When a C dangling bond (backed by three Si, a C adatom over a second-layer C) near the interface of nitrided SiO2 on the polar faces of 4H-SiC (0.5 Å into the amorphous SiO2 from interface 1, the Si face, (0001), of 4H-SiC against nitrided SiO2, total charge +1, reaction: C-H + H on an anion → bare C + H2) is calculated with r²SCAN (remark: one path at one site in one model; the bonds that change differ from those named; an end point may not be fully relaxed; more than one step, with one saddle converged; the same calculation in HSE06 missed its lab check), the energy of the transition state relative to the neutral dangling bond alone, H2 in the gas and a hole at the valence edge of 4H-SiC is -1.12 eV.